The (001) surface of BaLaY3Si3O13 (P-1) was studied in r²SCAN, where its surface energy per unit area equals 0.7 J/m².

Y16Cu2P8S7 (P-3m1) was studied in r²SCAN, where its minimum plasma energy over polarizations equals 3.38 eV, its plasma frequency anisotropy ω_p,mid/ω_p,max along the principal axes equals 1, its integrated solar absorptance A_sol of an optically flat surface equals 51 %, its visible light transmission (VLT) at 10 nm film thickness equals 79 %, its Q_LSP (−ε′/ε″) at 633 nm equals 0.00 and its reflectance (633 nm) equals 11 %.

Within r²SCAN, KLuMg4S6 (R-3m) (temperature: 300) is found to have a phonon thermal conductivity along the c axis at 300 K from r2SCAN Boltzmann transport calculations of 2.13 W/m-K.

CuBe2BS4 (I-4) was studied in a fit to the RPA's screening (on r²SCAN's bands), where its reciprocal screening length equals 1.36 Å⁻¹.

Within r²SCAN, Ir2 O6 Sr1 (P3̄1m, trigonal) (remark: the magnetic order is undecided) is found to have a magnetic moment per atom of 0.0 μB per atom.

Within r²SCAN, Y3S4 (I-43d) is found to have a V/N of 21 Å^3/atom.

Within DD-RSH-CAM, Al4 Be1 S7 (C2, monoclinic) is found to have a theoretical excess of the smallest direct bandgap over the fundamental bandgap at the DD-RSH-CAM level of 0.17 eV.

N2 Nb1 Y1 (I4₁/amd, tetragonal) was studied in r²SCAN, where its V/N equals 12 Å^3/atom.